Computed values

tetragonal W4ReSi10 (space group I4/m) / r2SCAN meta-GGA / atomic volume: 13.3 Å^3/atom
Sc4Hf3S12 (space group C2/m) / r²SCAN+D4 / ΔHf: -2.00 eV atom⁻¹